Computed values

* O-vacancy defect close to the Al2O3-on-InAs(001) interface (InAs termination: In), 1.8 Å into the amorphous Al2O3 from interface 2, the lower cation-terminated (001) face of InAs against Al2O3, at a site bonded to 3 Al: HISS (remark: one site in one model; shallow levels aren't counted; the defect moves or rebonds away from this site; a lower structure may be missing) sole stable charge state within the InAs band gap 2 e